DFT results

According to r2SCAN, orthorhombic LiB4Ge (space group Pmmm) has a N(E) within ~0.4 eV of EF of 0.240 states/eV per atom.

At the revPBE level, a neutral Si vacancy (site 1 of 4) in ZrTiSi4 (space group Amm2) (30-atom cell) shows a N(E) within ~0.4 eV of EF of 0.303 states/eV per atom.

At the rev-vdW-DF2 level, orthorhombic Hf3C2N (space group Immm) shows a N(E) within ~0.4 eV of EF of 0.183 states/eV per atom.

According to PBEsol, the neutral tellurium vacancy (V(Te)) (next to 6 Ga) in a sheet of GeGa2Te4 (28 atoms per supercell) has a N(E) within ~0.4 eV of EF of 0.286 states/eV per atom.

According to PBEsol, a 2D sheet of NbO2 (+1% in-plane biaxial strain) (remark: doubtful) has a N(E) within ~0.4 eV of EF of 0.572 states/eV per atom.

At the PBE level, lead replacing tantalum (Pb(Ta)) in trigonal TaNbC (space group P3m1) (16.7% Pb doping) shows a N(E) within ~0.4 eV of EF of 0.362 states/eV per atom.

At the r2SCAN level, strontium replacing barium (Sr(Ba)) in hexagonal BaSn5 (space group P6/mmm) (16.7% Sr doping) (remark: doubtful) shows a N(E) within ~0.4 eV of EF of 0.447 states/eV per atom.

According to PBEsol, monoclinic Hf3Ti3Mo2N4 (space group C2) has a N(E) within ~0.4 eV of EF of 0.581 states/eV per atom and an enthalpy of mixing ΔH_mix from the Imm2 end members Ti3MoN2 and Hf3MoN2 of 12.52 meV atom⁻¹.

At the r2SCAN level, the neutral zirconium vacancy (V(Zr)) (site 2 of 3) in trigonal Zr10Al6O (space group P-31m) (34 atoms per supercell) shows a N(E) within ~0.4 eV of EF of 0.858 states/eV per atom.

According to r2SCAN, a neutral titanium-on-hafnium antisite defect (Ti(Hf)) (site 1 of 2) in orthorhombic TiHf2NbO8 (space group Pmmm) (36 atoms per supercell) has a N(E) within ~0.4 eV of EF of 0.210 states/eV per atom.

According to LAK, N substituting for C in TiNbAlC (space group P-6m2) (12.5% N) has a N(E) within ~0.4 eV of EF of 0.331 states/eV per atom.

According to LDA, sulfur replacing carbon (S(C)) (site 1 of 4) in tetragonal Hf7ZrC8 (space group P4/mmm) (6.25% S doping) has a N(E) within ~0.4 eV of EF of 0.172 states/eV per atom.

According to PBE+D3(BJ), a neutral selenium-on-tungsten antisite defect (Se(W)) in trigonal NbWS2Se2 (space group P3m1) (24 atoms per supercell) has a N(E) within ~0.4 eV of EF of 0.510 states/eV per atom.

According to r²SCAN+rVV10, tungsten replacing titanium (W(Ti)) in FeB-type TiB (1 in every 16 substituted) has a N(E) within ~0.4 eV of EF of 0.448 states/eV per atom.

At the PBEsol level, Na substituting for Li in LiPt3CdZn3 (space group P-4m2) (1 in 4) shows a N(E) within ~0.4 eV of EF of 0.325 states/eV per atom.

According to r2SCAN, hafnium replacing titanium (Hf(Ti)) in orthorhombic TiTaMo4 (space group Amm2) (1 in every 6 substituted) has a N(E) within ~0.4 eV of EF of 0.678 states/eV per atom.

According to LDA, GaSb (space group I-4m2) has a N(E) within ~0.4 eV of EF of 0.418 states/eV per atom.

At the PBE level, a neutral Br vacancy in Cd2AsBr (space group P3m1) (36-atom cell) shows a N(E) within ~0.4 eV of EF of 0.131 states/eV per atom.

According to PBEsol, Si3CGe2 (space group Cm) has a N(E) within ~0.4 eV of EF of 0.099 states/eV per atom.

According to optB88-vdW, a neutral titanium-on-hafnium antisite defect (Ti(Hf)) in tetragonal HfTi2N2O (space group I4mm) (30 atoms per supercell) has a N(E) within ~0.4 eV of EF of 0.452 states/eV per atom.

According to LDA, Hf2TeSe3 (space group P-3m1) has a N(E) within ~0.4 eV of EF of 0.181 states/eV per atom.

According to PBEsol, hafnium replacing sodium (Hf(Na)) (site 1 of 3) in hexagonal KNa4Ba (space group P-6m2) (4.17% Hf doping) has a N(E) within ~0.4 eV of EF of 0.802 states/eV per atom.

According to PBEsol, tetragonal VWTa2Ge2Si6 (space group I4mm) has a N(E) within ~0.4 eV of EF of 0.292 states/eV per atom.

At the PBEsol level, the neutral carbon vacancy (V(C)) (site 1 of 4) in trigonal MoSi3C4 (space group P3m1) (32 atoms per supercell) (remark: doubtful: the average over energy may be far from the value at the Fermi level itself, and can even change the other way) shows a N(E) within ~0.4 eV of EF of 0.337 states/eV per atom.

At the PBE level, germanium replacing silicon (Ge(Si)) in tetragonal WSi2 (1 in every 18 substituted) shows a N(E) within ~0.4 eV of EF of 0.145 states/eV per atom.

At the LAK level, WC (space group Fm-3m) shows a N(E) within ~0.4 eV of EF of 0.469 states/eV per atom.

At the r2SCAN level, antimony replacing tungsten (Sb(W)) in orthorhombic TaWN2 (space group Pmm2) (25% Sb doping) shows a N(E) within ~0.4 eV of EF of 0.307 states/eV per atom.

According to optB88-vdW, TaWMo (space group I4mm) has a N(E) within ~0.4 eV of EF of 0.440 states/eV per atom.

According to AM05, face-centered cubic Tc has a N(E) within ~0.4 eV of EF of 1.066 states/eV per atom, a direction-averaged Drude plasma frequency of 10.61 eV and a mean ρ0 × λ over crystal directions of 3.455 10⁻¹⁶ Ω m².

At the PW91 level, the neutral germanium vacancy (V(Ge)) (site 1 of 2) in trigonal SnSi3C2Ge2 (space group P3m1) (32 atoms per supercell) (remark: doubtful) shows a N(E) within ~0.4 eV of EF of 0.177 states/eV per atom.

At the PBEsol level, the neutral antimony vacancy (V(Sb)) in pyrite-type AuSb2 (24 atoms per supercell) shows a N(E) within ~0.4 eV of EF of 0.476 states/eV per atom.

At the PBE level, monoclinic Zr2Ta5C7 (space group C2/m) shows a N(E) within ~0.4 eV of EF of 0.287 states/eV per atom.